{"formula": "clean rutile GeO2(110) slab", "case": "ordered monolayer of the alcohol C8H18O (R-OH → RO* + H*, R = octyl, H* on a surface anion)", "xc": "optB88-vdW on rev-vdW-DF2 geometries", "remark": "this kind of calculation missed its lab check; sensitive to the slab's thickness; at one density or more, protons moved, so the layer isn't quite the equation's product", "surface coverage that minimizes the energy per molecule (out of 2.8, 3.74 and 4.2) [molecules/nm²]": 2.80}
{"formula": "bare Nb(110) surface", "case": "ordered monolayer of the amine C4H11N (R-NH2 → RNH2*, R = butyl)", "xc": "rev-vdW-DF2", "remark": "this kind of calculation missed its lab check", "surface coverage that minimizes the energy per molecule (out of 3.72, 4.34 and 5.21) [molecules/nm²]": 3.72}
{"formula": "bare W(110)", "case": "ordered monolayer of the carboxylic acid C8H8O2 (R-COOH → RCOO* + ½ H2, R = benzyl)", "xc": "rev-vdW-DF2", "remark": "this kind of calculation missed its lab check; at one density or more, a carboxylate has bent over, and binds through its carbon too", "surface coverage that minimizes the energy per molecule (out of 3.54, 4.04 and 4.72) [molecules/nm²]": 3.54}
{"formula": "bare Au(111) surface", "case": "ordered monolayer of the phosphonic acid C6H6F9O3P (R-PO(OH)2 → RPO3H* + ½ H2, R = 1H,1H,2H,2H-perfluorohexyl)", "xc": "optB88-vdW on rev-vdW-DF2 geometries", "remark": "this kind of calculation missed its lab check; without the herringbone reconstruction", "surface coverage that minimizes the energy per molecule (out of 2.29, 2.75 and 3.43) [molecules/nm²]": 3.43}
{"formula": "clean (101) facet of anatase-phase TiO2", "case": "ordered monolayer of the thiol C6HF5S (R-SH → RS* + H*, R = pentafluorophenyl, H* on a surface anion)", "xc": "optB88-vdW on rev-vdW-DF2 geometries", "remark": "this kind of calculation missed its lab check", "surface coverage that minimizes the energy per molecule (out of 2.07, 2.58 and 3.45) [molecules/nm²]": 2.58}
{"formula": "bare Rh(111)", "case": "ordered monolayer of the thiol C11H22S (R-SH → RS* + ½ H2, R = undec-10-enyl)", "xc": "r2SCAN+rVV10 on rev-vdW-DF2 geometries", "remark": "this kind of calculation missed its lab check", "surface coverage that minimizes the energy per molecule (out of 4.02, 4.6 and 5.36) [molecules/nm²]": 4.02}
{"formula": "clean GaN(10-10)", "case": "ordered monolayer of the phosphonic acid C11H26NO3P (R-PO(OH)2 → RPO3H* + H*, R = 11-aminoundecyl, H* on a surface anion)", "xc": "r2SCAN+rVV10 on rev-vdW-DF2 geometries", "remark": "this kind of calculation missed its lab check; at one density or more, protons moved, so the layer isn't quite the equation's product", "surface coverage that minimizes the energy per molecule (out of 2.43, 3.04 and 4.06) [molecules/nm²]": 3.04}
{"formula": "bare tetragonal SrTiO3(001), SrO-ended", "case": "ordered monolayer of the sulfonic acid C4H10O3S (R-SO3H → RSO3* + H*, R = butyl, H* on a surface anion)", "xc": "BEEF-vdW on rev-vdW-DF2 geometries", "remark": "this kind of calculation missed its lab check", "surface coverage that minimizes the energy per molecule (out of 2.2, 3.3 and 4.95) [molecules/nm²]": 2.20}
{"formula": "bare Ru(0001) surface", "case": "ordered monolayer of the phosphonic acid C6H6F9O3P (R-PO(OH)2 → RPO3H* + ½ H2, R = 1H,1H,2H,2H-perfluorohexyl)", "xc": "r2SCAN+rVV10 on rev-vdW-DF2 geometries", "remark": "this kind of calculation missed its lab check", "surface coverage that minimizes the energy per molecule (out of 2.27, 2.65 and 3.17) [molecules/nm²]": 3.17}
{"formula": "clean ZrN(100)", "case": "ordered monolayer of the thiol C18H38S (R-SH → RS* + ½ H2, R = octadecyl)", "xc": "optB88-vdW on rev-vdW-DF2 geometries", "remark": "this kind of calculation missed its lab check", "surface coverage that minimizes the energy per molecule (out of 3.18, 3.82 and 4.77) [molecules/nm²]": 3.82}
{"formula": "bare Ti(0001)", "case": "ordered monolayer of the phosphonic acid C18H39O3P (R-PO(OH)2 → RPO3H* + ½ H2, R = octadecyl)", "xc": "BEEF-vdW on rev-vdW-DF2 geometries", "remark": "this kind of calculation missed its lab check; r2SCAN+rVV10's magnetism here may be an artefact; at one density or more, without spin, though the layer may be magnetic; at one density or more, a packing that reacted further is lower, so the layer may not last; at one density or more, a packing with broken molecules is lower, so the layer may not last", "surface coverage that minimizes the energy per molecule (out of 3.37, 3.85 and 4.49) [molecules/nm²]": 3.37}
{"formula": "bare Cu(100) surface", "case": "ordered monolayer of the phosphonic acid C11H23O3P (R-PO(OH)2 → RPO3H* + ½ H2, R = undec-10-enyl)", "xc": "r2SCAN+rVV10 on rev-vdW-DF2 geometries", "remark": "this kind of calculation missed its lab check; at one density or more, a proton has passed between the heads, so the equation gives their average form", "surface coverage that minimizes the energy per molecule (out of 3.94, 4.51 and 5.26) [molecules/nm²]": 4.51}
{"formula": "bare monoclinic ZrO2(001)", "case": "ordered monolayer of the thiol C6H6S (R-SH → RS* + H*, R = phenyl, H* on a surface anion)", "xc": "BEEF-vdW on rev-vdW-DF2 geometries", "remark": "this kind of calculation missed its lab check", "optimal packing density in terms of energy per molecule, comparing 2.48 and 3.73 [molecules/nm²]": 2.48}
{"formula": "clean NiAl(110)", "case": "ordered monolayer of the thiol C7H8S (R-SH → RS* + ½ H2, R = benzyl)", "xc": "r2SCAN+rVV10 on rev-vdW-DF2 geometries", "remark": "this kind of calculation missed its lab check", "optimal packing density in terms of energy per molecule, comparing 3.46 and 4.33 [molecules/nm²]": 4.33}
{"formula": "bare Ag(111) surface", "case": "ordered monolayer of the thiol C7H8S (R-SH → RS* + ½ H2, R = benzyl)", "xc": "optB88-vdW on rev-vdW-DF2 geometries", "remark": "this kind of calculation missed its lab check; without the metal adatoms that real thiolates bind", "surface coverage that minimizes the energy per molecule (out of 3.47, 3.97 and 4.63) [molecules/nm²]": 4.63}
{"formula": "clean rutile SnO2(110) slab", "case": "ordered monolayer of the phosphonic acid C12H27O3P (R-PO(OH)2 → RPO3H* + H*, R = dodecyl, H* on a surface anion)", "xc": "rev-vdW-DF2", "remark": "this kind of calculation missed its lab check; sensitive to the slab's thickness; at one density or more, not every molecule is bonded to the surface; at one density or more, a proton has passed between the heads, so the equation gives their average form; at one density or more, protons moved, so the layer isn't quite the equation's product", "surface coverage that minimizes the energy per molecule (out of 2.33, 3.11 and 4.66) [molecules/nm²]": 2.33}
{"formula": "clean TiN(100)", "case": "ordered monolayer of the alcohol C4H10O (R-OH → RO* + ½ H2, R = butyl)", "xc": "rev-vdW-DF2", "remark": "this kind of calculation missed its lab check", "surface coverage that minimizes the energy per molecule (out of 3.2, 3.74 and 4.48) [molecules/nm²]": 3.20}
{"formula": "clean RuO2(110)", "case": "ordered monolayer of the amine C18H39N (R-NH2 → RNH2*, R = octadecyl)", "xc": "optB88-vdW on rev-vdW-DF2 geometries", "remark": "this kind of calculation missed its lab check; r2SCAN+rVV10's magnetism here may be an artefact; at one density or more, without spin, though the layer may be magnetic", "surface coverage that minimizes the energy per molecule (out of 2.55, 3.4 and 5.1) [molecules/nm²]": 2.55}
{"formula": "pristine tetragonal W2N (001), isostructural with β-Mo2N", "case": "ordered monolayer of the thiol C12H26S (R-SH → RS* + ½ H2, R = dodecyl)", "xc": "rev-vdW-DF2", "remark": "this kind of calculation missed its lab check", "optimal packing density in terms of energy per molecule, comparing 3.64 and 5.46 [molecules/nm²]": 3.64}
{"formula": "bare Ni(111) surface", "case": "ordered monolayer of the alkyne C12H5F17 (R-C≡CH → RCC* + ½ H2, R = 1H,1H,2H,2H-perfluorodecyl)", "xc": "rev-vdW-DF2", "remark": "this kind of calculation missed its lab check", "surface coverage that minimizes the energy per molecule (out of 2.4, 2.75 and 3.21) [molecules/nm²]": 3.21}
{"formula": "bare Pt(111) surface", "case": "ordered monolayer of the alkyne C6H10 (R-C≡CH → RCC* + ½ H2, R = butyl)", "xc": "optB88-vdW on rev-vdW-DF2 geometries", "remark": "this kind of calculation missed its lab check; at one density or more, includes a rearrangement of the surface", "surface coverage that minimizes the energy per molecule (out of 3.75, 4.28 and 5) [molecules/nm²]": 4.28}
{"formula": "4H-SiC(0001), with one OH on each top Si atom", "case": "ordered monolayer of the aminosilane C11H19NSi (O-H* + R-SiMe2(NMe2) → O-SiMe2R* + HNMe2, R = benzyl)", "xc": "BEEF-vdW on rev-vdW-DF2 geometries", "remark": "this kind of calculation missed its lab check; on the hexagonally stacked one of this polytype's two terraces", "surface coverage that minimizes the energy per molecule (out of 2.04, 2.44 and 3.05) [molecules/nm²]": 2.04}
{"formula": "bare Co(0001) surface", "case": "ordered monolayer of the phosphonic acid C18H39O3P (R-PO(OH)2 → RPO3H* + ½ H2, R = octadecyl)", "xc": "r2SCAN+rVV10 on rev-vdW-DF2 geometries", "remark": "this kind of calculation missed its lab check", "surface coverage that minimizes the energy per molecule (out of 3.17, 3.81 and 4.76) [molecules/nm²]": 3.81}
{"formula": "bare Ir(111) surface", "case": "ordered monolayer of the phosphonic acid C11H25O4P (R-PO(OH)2 → RPO3H* + ½ H2, R = 11-hydroxyundecyl)", "xc": "rev-vdW-DF2", "remark": "this kind of calculation missed its lab check", "surface coverage that minimizes the energy per molecule (out of 3.93, 4.49 and 5.24) [molecules/nm²]": 3.93}